First-principles data

barium azide in P2₁/m, #11, O_{N} defect, 2e (0.78, 0.25, 0.58), μi from equilibrium with the host's decomposition phases
functional: r2SCAN with HSE06 band edges
remark: further charges may be stable
energy of formation for net charge +1 with the electron chemical potential at the VBM: 0.89 eV
energy of formation for net charge 0 with the electron chemical potential at the VBM: 2.83 eV
energy of formation for net charge -1 with the electron chemical potential at the VBM: 5.61 eV

AgIn₃P₂Se₂ in P4̄m2, #115, P_{Se} defect, under the most favorable growth conditions for the defect
functional: r2SCAN+rVV10 with HSE06 band edges
energy of formation for net charge +1 with the electron chemical potential at the VBM: 0.97 eV
energy of formation for net charge 0 with the electron chemical potential at the VBM: 1.00 eV
energy of formation for net charge -1 with the electron chemical potential at the VBM: 1.47 eV

Ag3NbSe2S2 in Cmm2, N on Se's site, in the growth that favours it most
functional: r2SCAN+rVV10 with HSE06 band edges
remark: further charges may be stable
energy of formation for net charge -1 with the electron chemical potential at the VBM: 4.23 eV

TmMoO4F in C2/m, Mg on Tm's site, in the growth that favours it most
functional: r2SCAN with HSE06 band edges
remark: further charges may be stable
energy of formation for net charge 0 with the electron chemical potential at the VBM: 2.12 eV
energy of formation for net charge -1 with the electron chemical potential at the VBM: 3.97 eV

wurtzite cadmium sulphide, Cl_{S} defect, under the most favorable growth conditions for the defect
functional: r2SCAN+rVV10 with HSE06 band edges
remark: further charges may be stable
energy of formation for net charge +1 with the electron chemical potential at the VBM: -1.29 eV
energy of formation for net charge 0 with the electron chemical potential at the VBM: 0.91 eV

Pb2O3 in P21/c, Pb vacancy, site 4e at 0.39 0.74 0.85, in equilibrium with the phases into which the crystal would decompose
functional: r2SCAN with HSE06 band edges
remark: further charges may be stable; From another starting structure this defect rearranged the whole cell, so a lower form exists, its energies are upper limits, and its levels may be wrong
energy of formation for net charge 0 with the electron chemical potential at the VBM: 1.68 eV
energy of formation for net charge -2 with the electron chemical potential at the VBM: 3.27 eV

LaGaTe₂ in P2₁/m, #11, v_{Te} defect, 2e (0.72, 0.25, 0.93), under optimal growth conditions for forming this defect
functional: r2SCAN+rVV10 with HSE06 band edges
energy of formation for net charge -4 with the electron chemical potential at the VBM: 7.10 eV

SrSnO3 in Cmcm, interstitial Sr, in the growth that favours it most
functional: r2SCAN with HSE06 band edges
remark: further charges may be stable
energy of formation for net charge +2 with the electron chemical potential at the VBM: 2.36 eV
energy of formation for net charge 0 with the electron chemical potential at the VBM: 9.55 eV

SrTe₃O₈ in P4₂/m, #84, v_{Sr} defect, under the most favorable growth conditions for the defect
functional: r2SCAN with HSE06 band edges
remark: further charges may be stable
energy of formation for net charge -2 with the electron chemical potential at the VBM: 3.76 eV

3R-molybdenum ditelluride, Fe_{Mo} defect, under the most favorable growth conditions for the defect
functional: r2SCAN+rVV10 with HSE06 band edges
energy of formation for net charge +2 with the electron chemical potential at the VBM: 0.92 eV
energy of formation for net charge +1 with the electron chemical potential at the VBM: 1.07 eV
energy of formation for net charge 0 with the electron chemical potential at the VBM: 1.25 eV
energy of formation for net charge -1 with the electron chemical potential at the VBM: 1.91 eV
energy of formation for net charge -2 with the electron chemical potential at the VBM: 3.08 eV
energy of formation for net charge -3 with the electron chemical potential at the VBM: 4.39 eV

BiRhS in P2₁3, #198, v_{S} defect, under the most favorable growth conditions for the defect
functional: r2SCAN with HSE06 band edges
energy of formation for net charge 0 with the electron chemical potential at the VBM: 1.69 eV

Hf3GeO8 in P-43m, F on O's site, site 4e at 0.7 0.7 0.7, in the growth that favours it most
functional: r2SCAN with HSE06 band edges
energy of formation for net charge +1 with the electron chemical potential at the VBM: -3.01 eV